Simulation summary

r2SCAN+rVV10 run on Mg/Zr co-doped zinc-blende GaN (25% Mg and 25% Zr, as fractions of cation sites), stress-free, Ga₂₄Mg₁₂Zr₁₂N₄₈ SQS supercell, one configuration finished: effective coordination number of Ga = 3.9, mean bond length of Ga = 1.965 Å, effective coordination number of Zr = 4.0, mean bond length of Zr = 2.064 Å, effective coordination number of Mg = 3.9, mean bond length of Mg = 2.077 Å
rev-vdW-DF2//r2SCAN+rVV10 run on Si(111) whose top-layer Si atoms each carry one H, etch step (*Si)SiHF2 → *SiH + SiF2(g) (SiF2 leaving), in-plane supercell area: 1.15 nm2 (remark: r2SCAN+rVV10 missed its lab check on desorption) finished: reaction energy (to the separated products) = 1.52 eV, desorption energy of the gaseous product = 0.23 eV